r²SCAN predicts that HoCr6Ge6 (Amm2) has an rms vibrational amplitude of holmium along a single axis at T = 0 K of 0.033 Å, an rms vibrational amplitude of chromium along a single axis at T = 0 K of 0.042 Å and an rms vibrational amplitude of germanium along a single axis at T = 0 K of 0.041 Å.

r2SCAN+rVV10 gives Sb4SiTe7 (P-3m1) a mean atomic volume of 31.3 Å³/atom.

r2SCAN+rVV10 gives SrCaMgBi2 (Cmc2_1) (at 300 kelvin) a cubic-to-harmonic force ratio in percent at classical thermal displacements of 19, a percent of heat-carrying phonon scattering due to four-phonon processes of 12 and a percent of lattice heat conduction due to interband phonon tunneling of 5.

r2SCAN and r2SCAN+rVV10 predicts that Sr2CaMgSe4 (P2/m) has a high-frequency dielectric constant of 5.15, a phonon contribution to the static permittivity of 8.09, an optical refractive index of 2.27, a Δn of 0.009, an optical reflectivity at photon energies below Eg of 0.151 and an optical polarizability of 29.5 Å³ per formula unit.

r2SCAN and HSE06 predicts that ErCu3O2(SeO3)2Cl francisite has a centre of the most intense infrared absorption band of 681 cm⁻¹, an infrared intensity IIR of the strongest IR-active phonon of 1202 km/mol, a total IR intensity of 6369 km/mol and a wavenumber of the highest-lying longitudinal polar phonon of 824 cm⁻¹.

r2SCAN+rVV10 gives ZrGeTeSe3 (Cmc2_1) an average frequency weighted by the Zr partial VDOS of 180 cm⁻¹, an average frequency weighted by the Ge partial VDOS of 168 cm⁻¹, an average frequency weighted by the Te partial VDOS of 109 cm⁻¹ and an average frequency weighted by the Se partial VDOS of 146 cm⁻¹.

r2SCAN+U gives BiCoSeO6 (P-31c) a centre of the most intense infrared absorption band of 502 cm⁻¹, an infrared intensity IIR of the strongest IR-active phonon of 3189 km/mol, a total IR intensity of 7666 km/mol and a wavenumber of the highest-lying longitudinal polar phonon of 716 cm⁻¹.

r2SCAN+rVV10 predicts that ordered W0.75Mo0.25Se2 (P-6m2) (at 300 kelvin) has a cubic-to-harmonic force ratio in percent at classical thermal displacements of 12, a percent of heat-carrying phonon scattering due to four-phonon processes of 2 and a percent of lattice heat conduction due to interband phonon tunneling of 0.00.

HSE06 + SOC gives electrons in InB3O6 (C2) a (PF/τ)_max (300 K) of 3.2 ×10¹⁰ W/(m K² s), a (PF/τ)_max (600 K) of 8.8 ×10¹⁰ W/(m K² s) and a (PF/τ)_max (900 K) of 16 ×10¹⁰ W/(m K² s).

HSE06 + SOC predicts that electrons in Na2TeO3 (P2_1/c) has a Seebeck coefficient α for a doping density of 1e+18/cm³ at 900 K of -716 μV K⁻¹, a Seebeck coefficient α for a doping density of 1e+19/cm³ at 900 K of -518 μV K⁻¹, a Seebeck coefficient α for a doping density of 1e+20/cm³ at 900 K of -321 μV K⁻¹ and a Seebeck coefficient α for a doping density of 1e+21/cm³ at 900 K of -138 μV K⁻¹.

r²SCAN predicts that Sc2PdCuGa4 (Amm2) has a ρa(300 K) of 50 μΩ cm, an electrical resistivity along the b axis at room temperature of 22 μΩ cm and a c-axis resistivity at room temperature of 25 μΩ cm.

r²SCAN gives SrAl2SiO3N2 (P212121) (at 300 K) a lattice thermal conductivity along the a axis of 3.0 W m⁻¹ K⁻¹, a LTC along the b-axis of 3.1 W m⁻¹ K⁻¹ and a phonon thermal conductivity parallel to c of 2.2 W m⁻¹ K⁻¹.

r²SCAN gives CaLa2HfO6 (R3) (remark: signs depend on the cell's orientation) a piezoelectric charge constant (d11) of -0.6 pC/N, a piezoelectric charge constant (d14) of -0.5 pC/N, a piezoelectric charge constant (d15) of -9.1 pC/N, a piezoelectric charge constant (d22) of -0.9 pC/N, a piezoelectric charge constant (d31) of 1.5 pC/N and a piezoelectric charge constant (d33) of -19.0 pC/N.

r²SCAN gives TlPaGeO5 (C2/c) (remark: has imaginary modes; without LO-TO splitting) a highest phonon wavenumber at q = 0 (without LO–TO splitting) of 832 cm⁻¹.

r²SCAN predicts that SmCdGa (P-62m) has an average frequency weighted by the Sm partial VDOS of 100 cm⁻¹, an average frequency weighted by the Cd partial VDOS of 99 cm⁻¹ and an average frequency weighted by the Ga partial VDOS of 142 cm⁻¹.

r2SCAN+rVV10 predicts that CdGaSbSe (R3m) (at 600 K) has a cubic-to-harmonic force ratio in percent at classical thermal displacements of 27, a percent of heat-carrying phonon scattering due to four-phonon processes of 31 and a percent of lattice heat conduction due to interband phonon tunneling of 2.